First-principles data

We ran r²SCAN on In9Ni4Ce11 (Cmmm, #65) and found that its V/N is 25.8 Å³ per atom.
When Ba2Cu4Te4O11Cl4 (P-1) is calculated with r²SCAN+U, the shortest Te–O bond length is 1.88 Å, the shortest Cu–O bond length is 1.96 Å, the shortest Cu–Cl bond length is 2.22 Å and the shortest Ba–O bond length is 2.86 Å.
When C4H14Cl2N2Pd (P21/c, #14) is calculated with r²SCAN+rVV10, the electron effective mass m_n* (density of states) is 14 m_e, the CB effective density of states at 300 K is 1.3e+21 per cm³, the energy distance from the lowest conduction band to the next is 0.00 eV, the hole effective mass m_p* is 50 m_e, the m_dh* is 23 m_e and the effective density of states in the valence band at 300 K is 2.8e+21 per cm³.
When NaScSn2Cl8 (P2/m) is calculated with r²SCAN+rVV10 shifted to the HSE06 gap, the real part of the refractive index for E ∥ b at 589 nm is 2.03, the refractive index at 589 nm for light polarized at 6° to a is 2.05 and the refractive index n for 589 nm light polarised almost normal to the a–b plane is 2.08.
When C11H18O3 (P21, #4) is calculated with r²SCAN+rVV10, the CBM effective mass is 4.10 m_e.
We ran r²SCAN on Pt5Co (P4/mmm, #123) (remark: metallic, and in good metals electrons carry most of the heat) and found that its carrier thermal conductivity LσT at 300 K calculated with PBEsol is 61 W/mK, its B/G ratio is 3.21, its longitudinal wave speed c_L is 4.29 km s⁻¹, its transverse sound velocity is 2.01 km s⁻¹, its average elastic wave velocity v_m is 2.26 km s⁻¹, its θ_D is 275 K and its glass limit of κ_lat is 0.77 W/mK.
We ran r²SCAN on VInCa2O6 (P21/c, #14) and found that its CBM effective mass is 3.20 m_e.
When KHgCoCl6 (C2) is calculated with HSE06, the theoretical smallest direct band-gap energy E_g,dir is 2.38 eV and the theoretical band gap with SOC is 2.31 eV.
We ran r²SCAN+U shifted to the HSE06 gap on MoScSr4O8 (P2/m, #10) and found that its theoretical absorption edge offset above E_g is 1.91 eV, its direct optical absorption onset E_onset at 10 μm⁻¹ is 3.54 eV, its α at 589 nm (direct transitions only) is 0.20 per μm and its ideal solar conversion efficiency of a 0.5 micron thick PV cell without phonon-assisted absorption is 12.2 %.
We ran r²SCAN on BaMg2AuGe (I4mm) and found that its intraband plasma frequency is 4.15 eV, its root mean square (RMS) electron velocity on the Fermi surface is 6.56 ×10⁵ m/s, its ρ·λ is 19.3 ×10⁻¹⁶ Ω m², its smallest intraband plasma frequency is 3.84 eV, its max. plasma freq. is 4.71 eV and its resistivity × MFP along the best axis is 18.3 ×10⁻¹⁶ Ω m².
We ran r²SCAN on NiVNb (Imma, #74) and found that its distance between nearest vanadium atoms is 2.40 Å, its shortest V–Ni bond length is 2.46 Å and its shortest Nb–Ni bond length is 2.84 Å.
We ran r²SCAN on TaNpRbO6 (Imma, #74) and found that its distance to the convex hull is 24 meV/atom, its cohesion energy is 6.29 eV per atom, its ρ is 6.49 g cm⁻³ and its ΔH_f (incl. SOC) is -2.976 eV per atom.
When Ag4ICl8 (C2/m, #12) is calculated with HSE06, the maximum absolute local magnetic moment on Ag (atomic-sphere integration) is 0.21 Bohr magnetons and the maximum absolute local magnetic moment on Cl (atomic-sphere integration) is 0.14 Bohr magnetons.
We ran r²SCAN+rVV10 on AlY5Te4 (I4/m, #87) and found that its formation energy is -1.37 eV per atom.
We ran r²SCAN on AlCu2Mg2 (Immm, #71) and found that its unscreened free-electron (Drude) plasma energy is 6.69 eV, its minimum Drude plasma frequency over polarization directions is 5.17 eV, its first (lowest) plasmon energy is 12.97 eV, its −ε′/ε″ (633 nm) is 0.59, its solar absorptance at zero transmittance is 25 % and its visible light transmission (VLT) through a 10 nm film is 22 %.
When InV4C3 (P63/mmc, #194) is calculated with r²SCAN, the 3d orbital population per V atom (occupied states) is 3.8, the occupied V 3d band center relative to the Fermi level is -3.08 eV, the 5s orbital population per In atom (occupied states) is 1.1, the occupied In 5s band center relative to the Fermi level is -6.36 eV, the 5p orbital population per In atom (occupied states) is 2.3 and the occupied In 5p band center relative to the Fermi level is -3.96 eV.